Computed values

When indium at the titanium position (In$_\text{Ti}$) (site 1 of 2) in Nb1 O8 Ti3 in C2/m, No. 12 (1 of 12 replaced) is calculated with r2SCAN+D3(BJ)-ATM, the density of states within about 0.4 eV of the Fermi level is 0.438 states/eV per atom. When Al2 Co2 Ir1 Pt1 Ti2 in P$\bar{4}$m2, No. 115 is calculated with r²SCAN, the density of states within about 0.4 eV of the Fermi level is 0.296 states/eV per atom, the spin polarisation near the Fermi level is 94.28 % and the largest spin moment on one atom is 1.524 μB. When a neutral yttrium vacancy defect (Vac$_\text{Y}$) in Ge2 Nb1 Ti1 Y2 in P$\bar{4}$m2, No. 115 (supercell of 24 atoms) is calculated with MS2, the density of states within about 0.4 eV of the Fermi level is 0.793 states/eV per atom. We ran HSE on Ta3W2Ru in P4/mmm and found that its density of states within about 0.4 eV of the Fermi level is 0.388 states/eV per atom.